Simulation summary

Formula	Case	Theory	Remark	Impurity segregation energy at its preferred segregation site, relative to its preferred site in bulk copper (negative if bound) [eV]
H at the Σ7 (321)[-111] symmetric tilt grain boundary in fcc Cu	1.05 solute atoms per nm²	RPBE	the same calculation in r2SCAN missed its lab check	-0.12